Simulation summary

- Ge-O bond-breaking step for Ge (cluster model GeH(GeH3)2-OH) reacting with HF in water, 3 further explicit waters, etchant at 1 mol/L, associative path: ωB97M-V/SMD//B3LYP-D4 (remark: this method missed its lab check) free energy of activation ΔG_act (25 °C, max. rise from reactants or any prior minimum) 65.6 kJ mol⁻¹, lg(k/s⁻¹) per bond from Eyring theory at 25 °C and c(etchant) = 1 mol/L 1.3, log k2 (Eyring, per bond, k2 in M⁻¹ s⁻¹, 25 °C, infinite dilution) 1.3
- gas-phase dissociative ionization e⁻ + Ru(EtCp)Et(CO)2 → Ru(EtCp)Et(CO) + CO⁺ + 2 e⁻: B2GP-PLYP-D3(BJ)//ωB97X-D3(BJ) (remark: not checked against measurements) 0 K thermochemical threshold energy 15.69 eV
- diamond cubic silicon (Fd-3m, #227), C_Si–H_i complex, net spin 1 μB at charge 0 and 0 μB at charge -1: HISS (remark: such barriers missed their lab check, and real ones can be far lower) classical electron capture barrier at charge 0 from the configuration coordinate diagram 0.01 eV, Marcus barrier height for electron trapping at the defect with charge 0 0.02 eV
- bare TiN(100), reaction MoOCl4 → MoOCl3* + Cl* at a full inhibitor layer of acetylacetone (enol) (bound by Hacac → C5H7O2* + ½ H2; 3.4 per nm²), 1.78 nm² cell: rev-vdW-DF2//r²SCAN+rVV10 (remark: not checked against measurements; its electronic state is in doubt) TS energy relative to separated reactants -0.53 eV, inhibitor-induced shift in transition-state energy (inhibited minus uninhibited surface, each at its best site) 3.93 eV
- NH* → H* + N* on Co(0001): r²SCAN+rVV10//rev-vdW-DF2 (remark: the same calculation in rev-vdW-DF2 missed its lab check) reaction barrier measured from the adsorbed reactant 1.50 eV
- non-crystalline InGaZnO4, Zn atom (bonded to 4 O; 3.93 Å from the defect) at interstitial H (charge -1; as H on metal; nearest metals Ga at 1.6 Å, Zn at 2.9 Å, Ga at 3.2 Å, In at 3.2 Å and Ga at 3.3 Å): HSE06 on r²SCAN geometries (remark: such values missed their lab check; a learned potential made the glass; usually not the lowest form at this charge) zinc-67 quadrupolar coupling C_Q 16.1 MHz
- MoOCl4 adsorbed on bare Ru(0001), coverage 0.99 per nm², reacted: split into MoOCl (on Ru) and 3 × Cl (on Ru), 3 Mo-Cl bonds opened: r²SCAN+rVV10 ΔEc,nl on adsorption (nonlocal dispersion term) -0.96 eV
- Nb4N3 (I4/mmm), Cu on N's site, the lowest of the inequivalent sites: optB86b-vdW on r²SCAN geometries (remark: not checked against measurements) heat of solution of copper (references: bulk Cu, N2) 5.81 eV